Pt₅PdZn₂ (space group Pbam, orthorhombic), Cu_Zn center, site fraction 1/8 by DFT (PBEsol) -> energy of substitution 0.92 eV
hexagonal HoH₃O₃, (0001) surface, 3.5-Å-thick slab by DFT (PBEsol) -> magnetic moment per atom 0.57 μB/atom
Ga12Al9Ge2P19 (space group P1), middle pair by DFT (r2SCAN) -> computed max. energy gap near EF 1.492 eV, computed E_LUMO − E_HOMO 0.000 eV
AlGeP (space group P3m1, trigonal) by DFT (PBEsol) -> electron band mass 0.34 mₑ